First-principles data

We ran B3LYP-D4/C-PCM on the second transition state in the aqueous oxidation of the Si-H bond of SiH2(SiH3)-H (a cluster model of silicon) by peracetic acid (3 further explicit waters, etchant at 1 mol/L, multistep oxidation; at this point: H-O forms, Si-H breaks, O-O breaks and H transfer) and found that its silicon–hydrogen separation along the bond to the leaving group is 1.559 Å and its imaginary frequency magnitude is 588 cm-1.
When the transition state of the gas-phase ligand exchange SiH2I2 + Zn(C2H5)2 → SiHI2CH2CH3 + ZnH(C2H5) (singlet path) is calculated with ωB97X-D3(BJ), the Si···H separation in the bond undergoing cleavage is 1.57 Å, the Si-H Mayer bond order (breaking bond) is 0.59, the Zn···C separation in the bond undergoing cleavage is 2.19 Å, the Zn-C Mayer bond order (breaking bond) is 0.40, the distance between the Si and C atoms of the bond being made is 2.18 Å and the BO_Mayer(Si–C) of the forming bond is 0.64.